Calculated properties

At the PET-OMat-S (machine-learned potential) level, Cs$_2$Li$_2$Cd$_2$TeSe$_3$ in No. 5 shows a shear modulus (VRH average) of 10.45 GPa, an E$_{VRH}$ of 26.59 GPa, a largest normal-mode wavenumber at the simulation cell's Brillouin-zone center of 304.3 cm^-1, a mixing enthalpy with respect to I$\bar{4}$m2 CsLiCdTe$_2$ and I$\bar{4}$m2 CsLiCdSe$_2$ of 5.718 meV per atom, an isotropic Poisson ratio (VRH) of 0.273 and a longitudinal wave velocity of the polycrystalline aggregate of 2.686 km s⁻¹.
According to HSE06, HfTiGe$_2$C$_4$ in No. 156 has a formation energy per atom of 0.2 eV atom⁻¹.
At the PBEsol level, BaZn$_2$Sn in No. 166 shows an elastic stiffness constant C$_{13}$ of 27.74 GPa, an elastic stiffness constant C$_{33}$ of 42.64 GPa, an elastic stiffness constant C$_{44}$ of 21.11 GPa, an orientationally averaged unscreened plasma frequency of 4.658 eV, a ħω_p,ab of 4.926 eV and a bulk resistivity × MFP, directional mean of 14.07 10⁻¹⁶ Ω m².
According to r²SCAN, Pd2NiAl3 in P4/mmm has a formation energy per atom of -0.8 eV atom⁻¹.
At the rVV10 level, CaCrBr5Cl in P1 shows a lowest optical phonon frequency at Γ (imaginary shown as negative) of 34.57 cm^-1.
According to PBEsol, HfSiO4 in I41/amd (+2% biaxial strain in the (110) plane, other dimensions held) has an elastic strain energy of 13.97 meV per atom and an average in-plane stress (tensile positive) of 9.966 GPa.
At the r²SCAN level, Cs2Ba2BiSb in P-4m2 (remark: without LO-TO splitting) shows a highest-frequency Γ mode without LO–TO splitting of 102 cm^-1.
At the PET-OMAD-S (machine-learned potential) level, Mg$_3$PBr$_3$ in No. 221 shows a compression modulus of 51 GPa.
At the HSE06 level, SrCa$_3$Au$_4$Sb$_4$ in No. 42 shows a theoretical band gap of 0.0 eV.
According to PBEsol, Al5AsSb4 in I-4 (remark: without LO-TO splitting) has a highest-frequency Γ mode without LO–TO splitting of 327 cm^-1.
According to r²SCAN, Cs$_2$PtF$_2$Br$_2$ in No. 25 has a density ρ of 4.913 g cm⁻³, an average nearest-neighbour interatomic distance of 2.450 Å, an a-axis length of 4.350 Å, a unit cell dimension b of 7.172 Å, a c lattice constant of 7.136 Å and an average distance from the F site to its first coordination shell of 2.040 Å.
According to r²SCAN, MgTi$_2$Sn in No. 123 has a compression modulus of 97 GPa.
According to PBEsol+D3, SrCdOSe in P63mc has a theoretical band gap of 1.4 eV.
At the HSE06+BSE level, CsSrH$_2$F in No. 123 (+2% (001) biaxial strain) shows an E$_b$^exc of the direct-exciton ground state of 0.774 eV, an E$_X$ (lowest bright state) of 3.048 eV and a refractive index at 589 nm including excitonic effects of 1.930.
At the PET-OMat-S (machine-learned potential) level, In$_2$SeBr$_4$ in No. 139 shows a volume of 36 Å^3/atom.
According to PBEsol, Zr$_4$W in No. 87 (lattice parameters set to Ta$_4$W values) has a lowest optical phonon frequency at Γ (imaginary shown as negative) of 126.6 cm^-1.
At the GAM level, Pb$_8$SSe$_3$Te$_4$ in No. 166 shows a m$_e$* of 0.16 m_e.
According to PET-OMat-S (machine-learned potential), MoZr$_2$TiN$_4$ in No. 25 has a volume of 11 Å^3/atom.
According to PBEsol, Nb3Ru in Immm has a density of states N(E) averaged over approximately E$_F$ ± 0.2 eV of 0.609 states/eV per atom, a mean Fermi speed of 5.220 10⁵ m/s, an orientationally averaged unscreened plasma frequency of 6.022 eV and a bulk resistivity × MFP, directional mean of 9.233 10⁻¹⁶ Ω m².
At the HSE06 level, WNb$_2$C$_3$ in No. 38 (remark: doubtful: it includes the strain energy of another functional's geometry) shows a formation energy per atom of -0.2 eV atom⁻¹.
At the B1WC level, Ag$_2$InGaO$_4$ in No. 58 shows a theoretical band gap of 1.7 eV.
At the HSE06+D3(BJ) level, VO$_4$ in No. 15 shows a theoretical direct band gap of 2.350 eV.
At the HSE06 level, CaCu2SiSe2Te2 in C2 shows a theoretical band gap of 1.8 eV.
According to r²SCAN, Cd$_2$AlBiO$_6$ in No. 146 has an a-axis length of 5.357 Å, a c lattice constant of 14.99 Å, a density ρ of 7.445 g cm⁻³ and an average nearest-neighbour interatomic distance of 2.008 Å.
At the PBEsol level, CuAgZnSiSe4 in I-4 shows a formation energy per atom of -0.3 eV atom⁻¹.
According to rev-vdW-DF2, Mn$_2$Ge in No. 194 has a density of states N(E) averaged over approximately E$_F$ ± 0.2 eV of 0.962 states/eV per atom, a spin polarisation of the electronic states near the Fermi level of -19.46 % and a maximum site-projected spin moment of 2.250 μ_B.
At the r2SCAN+D3(BJ) level, CsRbLa2O4 in P-6m2 shows a theoretical band gap of 3.5 eV.
According to PBEsol+DMFT, SrTi2C2 in I4/mmm has a largest long-lived d-shell local moment in the paramagnetic state of 0.102 μ_B, a max. instantaneous d moment of 1.552 μ_B and a m*/m$_{band}$ of 1.137.
According to rVV10, In$_2$SeS$_5$ in No. 1 has a compression modulus of 22 GPa.
According to MACE-MPA-0 (machine-learned potential), Sr$_4$BaTe$_5$ in No. 139 has a lowest optical phonon frequency at Γ (imaginary shown as negative) of 30.17 cm^-1.
According to LDA, Pb3Si2 in R-3m has a volume of 29 Å^3/atom.
According to HSE06, MgLa$_2$YN in No. 123 has an elastic stiffness constant C$_{33}$ of 40.44 GPa, an elastic stiffness constant C$_{44}$ of 35.97 GPa, an isotropic Poisson ratio (VRH) of 0.258, a longitudinal wave velocity of the polycrystalline aggregate of 3.975 km s⁻¹, a polycrystalline transverse sound velocity of 2.268 km s⁻¹ and an elastic Debye temperature θ$_D$ of 254.4 K.